{"formula": "a free-standing (110) film of 4 cation layers cut from tetragonal (P42/nmc) HfO2", "case": "indexed on a 3.6 × 3.6 × 5.2 Å cell, bare, held to its symmetry", "xc": "one-shot HSE06 on r2SCAN+rVV10 orbitals and geometries", "remark": "not checked against measurements", "energy of the crystal that it was cut from relative to the bulk monoclinic (P21/c) phase [meV per cation]": 155.5}